gaseous V(O)Me2 (name: dimethyloxovanadium) was studied in ωB97X-D3(BJ), where its Hirshfeld partial charge on vanadium equals 0.60 e, its Hirshfeld partial charge on oxygen equals -0.33 e, its net Hirshfeld charge of each methyl (CH3) ligand equals -0.14 e, its Hirshfeld spin on V equals 1.06, its Hirshfeld spin on O equals -0.06 and its Hirshfeld spin population on each methyl ligand equals 0.
Within ωB97X-D3(BJ), gaseous VF4⁺ (singlet, cation of: vanadium tetrafluoride) is found to have a Hirshfeld partial charge on vanadium of 1.05 e and a charge on each fluorine atom by Hirshfeld partitioning of -0.01 e.